First-principles data

compound; symmetry; system; functional; remark; result
Ni2V3; I4/mmm, tetragonal; (101) surface plane, 9.9 Å film; r²SCAN; -; surface energy 3.06 J/m2
Al2Rh2Sr; P4/nmm, tetragonal; -; PET-OMat-S (machine-learned potential); -; lowest optical phonon at the zone centre (negative if imaginary) 70.52 cm⁻¹
CaF2; Fm-3m, cubic; W_Ca defect, 1 in 8; r²SCAN; doubtful: two programs disagree under PBEsol; largest spin moment on one atom 2.349 μB
At2Cd; R-3m, rhombohedral; ultrathin sheet, 1 layer; PBEsol+D3; -; mean electron effective mass 0.38 m_e
Al6La2Pd; -; slab model of the (10-10) surface, about 10 Å thick (on the ordered crystal's own axes); MS0; -; work function 3.05 eV
Co5Ni3Si4; Pm, monoclinic; Sb_Si defect (site 4 of 4), 1 in 8; r²SCAN; -; density of states within about 0.4 eV of the Fermi level 0.760 states/eV per atom
O5S2Sm2Ti2; I4/mmm, tetragonal; (101) surface plane, 11.2 Å film; GGA-PBEsol; -; "mean distance to the nearest neighbour 2.121 Å; distance between the film's outermost nuclei 10.18 Å; shortest distance between two atoms 1.785 Å"
H4MnPO5F; P-1; neutral H vacancy (site 3 of 4), 24-atom cell; HSE; -; "calculated gap between filled and empty levels 2.208 eV; net spin moment of the cell 9 μB; largest spin moment on one atom 4.627 μB"
LaP4ScY2; P2/m, monoclinic; -; BLYP; -; density of states within about 0.4 eV of the Fermi level 0.124 states/eV per atom
AlMo2; P-3m1, trigonal; -; GGA-PBEsol; without LO-TO splitting; highest zone-center phonon frequency 308 cm-1
Mg5Ni; P-62m, hexagonal; -; vdW-DF; -; density of states within about 0.4 eV of the Fermi level 0.435 states/eV per atom
HfPtSe6Sn; R3, rhombohedral; ultrathin sheet, 3 layers; r²SCAN+D3(BJ); -; ionization energy 6.03 eV